Simulation summary

Crystal	Symmetry	Functional	Reflectance (λ = 450 nm) [%]	Reflectance (λ = 550 nm) [%]	Reflectance (λ = 633 nm) [%]	Reflectance (λ = 650 nm) [%]
RhLaSb	Pnma, #62	r2SCAN	44	42	40	40
Hf2Rh4Pt2B	I4/mmm	r2SCAN	53	49	51	52